Computed values

compound	case	functional	remark	mean optical permittivity
tetragonal (P42/nmc) ZrO2 with N on 3.12% of the anion sites and F on 3.12% of the anion sites	stress-free, Zr32O60N2F2 cell	r2SCAN+rVV10	not checked against measurements	5.13
Ti-doped monoclinic Hf0.5Zr0.5O2 (P21/c) with 37.5% of cation sites substituted	stress-free, one quasi-random Ti12Hf10Zr10O64 cell	HSE06	not checked against measurements	4.86
monoclinic P21/c ZrO2 co-doped with La (6.25%) and W (3.12%) on the cation sublattice	stress-free, one quasi-random Zr29La2WO64 cell	r²SCAN	not checked against measurements	4.88
ZrO2 with the monoclinic P21/c structure, Cd acceptors on 3.12% of the cation sublattice, O-site vacancies (1.56%) providing charge compensation	stress-free, one quasi-random Zr31CdO63 cell	r2SCAN+rVV10	not checked against measurements	4.85
tetragonal (P42/nmc) HfO2 with Sc on 18.8% of the cation sites and compensating vacancies on 4.69% of the O sites	stress-free, one quasi-random Hf26Sc6O61 cell	r²SCAN	not checked against measurements; the tetragonal cell is distorted, and is tetragonal only on average; nearer to cubic than to tetragonal	4.65
Sc+Ta co-substituted HfO2 with the tetragonal P42/nmc structure (cation-site fractions: 12.5% Sc, 12.5% Ta)	stress-free, one quasi-random Hf24Sc4Ta4O64 cell	PBEsol	not checked against measurements; the tetragonal cell is distorted, and is tetragonal only on average	5.23
Hf0.5Zr0.5O2 with the monoclinic P21/c structure, Lu acceptors on 18.8% of the cation sublattice, O-site vacancies (4.69%) providing charge compensation	stress-free, one quasi-random Hf13Zr13Lu6O61 cell	LDA	not checked against measurements	4.91
tetragonal (P42/nmc) HfO2 with La on 6.25% of the cation sites and compensating vacancies on 1.56% of the O sites	stress-free, one quasi-random Hf30La2O63 cell	r2SCAN+rVV10	not checked against measurements; the tetragonal cell is distorted, and is tetragonal only on average	4.72
Sc-doped tetragonal (P42/nmc) ZrO2 with Sc on 6.25% of cation sites and compensating vacancies on 1.56% of O sites	clamped to the polar phase's (111) plane at -3% biaxial strain, in its own lowest orientation, one quasi-random Zr30Sc2O63 cell	LDA	not checked against measurements	5.50
monoclinic P21/c ZrO2 co-doped with Y (12.5%) and Mo (6.25%) on the cation sublattice	stress-free, one quasi-random Zr26Y4Mo2O64 cell	LDA	not checked against measurements	5.48
polar orthorhombic (Pca21) ZrO2 with La on 3.12% of the cation sites, Y on 3.12% of the cation sites and compensating vacancies on 1.56% of the O sites	stress-free, one quasi-random Zr30LaYO63 cell	LDA	not checked against measurements	5.44
Hf0.5Zr0.5O2 with the monoclinic P21/c structure, Tm acceptors on 18.8% of the cation sublattice, O-site vacancies (4.69%) providing charge compensation	stress-free, one quasi-random Hf13Zr13Tm6O61 cell	HSE06	not checked against measurements	4.19
ZrO2 with the monoclinic P21/c structure, Pr acceptors on 6.25% of the cation sublattice, O-site vacancies (1.56%) providing charge compensation	stress-free, one quasi-random Zr30Pr2O63 cell	LDA	not checked against measurements	5.26
Sr-doped tetragonal (P42/nmc) ZrO2 with Sr on 3.12% of cation sites and compensating vacancies on 1.56% of O sites	clamped to the polar phase's (001) plane at -1% biaxial strain, in its own lowest orientation, one quasi-random Zr31SrO63 cell	LDA	not checked against measurements	5.50
ZrO2 with the monoclinic P21/c structure, Sb acceptors on 6.25% of the cation sublattice, O-site vacancies (1.56%) providing charge compensation	stress-free, one quasi-random Zr30Sb2O63 cell	r²SCAN	not checked against measurements	4.97
polar orthorhombic (Pca21) ZrO2 with Y on 12.5% of the cation sites and W on 6.25% of the cation sites	stress-free, one quasi-random Zr26Y4W2O64 cell	LDA	not checked against measurements	5.51